First-principles data

Na2MgBr4 (space group I4/mmm) / HSE06 / computed bandgap 4.47 eV
SnNbS2 (space group P6_3/mmc) / r²SCAN+rVV10 / ρ 5.50 g/cm³ / formation energy with respect to competing phases -20 meV/atom / atomization energy per atom 5.11 eV/atom / DOS(EF) 0.27 per eV per atom [measured: density = 5.51 g/cm³ (X-ray density, X-ray powder diffraction)]
AcTiO3 (space group Pm-3m) / r²SCAN+rVV10 / ρ 8.49 g/cm³ / formation energy with respect to competing phases -28 meV/atom / atomization energy per atom 7.04 eV/atom / DOS(EF) 0.35 per eV per atom
PbTi2SnO6 (space group Amm2), (100) surface / r2SCAN / surface formation energy 0.76 J m⁻²
InGeTe2 (space group R-3m), (11-26) surface / r²SCAN+rVV10 / workfunction 4.42 eV
GdV3O9 (space group C2/c) / r²SCAN+rVV10 / formation enthalpy -2.79 eV/atom
(010)-oriented SrB4Se7 surface (space group Pmn2_1) / r2SCAN / surface formation energy 0.36 J m⁻²
Bi7Ru16VO48 (space group P-31m) / r2SCAN / formation enthalpy -1.20 eV/atom
Ag3AsSe4 (space group P-43m), (110) surface, slab: large / RPBE (remark: relaxed again to a volume 8% larger than its try's) / chlorine adsorption energy calculated with the RPBE functional 0.47 eV
(310)-oriented Zr5BN4 surface (space group I4/m) / r2SCAN / surface formation energy 1.58 J m⁻²
(101)-oriented LuRhGe surface (space group Pnma) / r²SCAN+rVV10 / surface formation energy 1.65 J m⁻²
Bi8Ge5O20(CO4) (space group I-4) / r²SCANh / computed minimum direct band gap 4.57 eV / computed band gap in the presence of spin-orbit coupling 4.13 eV / ρ 7.17 g/cm³ / formation energy with respect to competing phases 50 meV/atom
LaMo2Si2C (space group P4/mmm) / r2SCAN / total magnetic moment per atom 0.00 Bohr magnetons per atom
PtGa8Ge3Br32 (space group C2/m) / rev-vdW-DF2 / atomic volume 32.5 A^3/atom
Ir7Ga (space group Fm-3m) / r2SCAN / modulus of rigidity (G) 189 GPa / Young's modulus 478 GPa
ordered AgGa0.5Al0.5S2 (space group I-4) / r²SCANh / formation enthalpy -0.81 eV/atom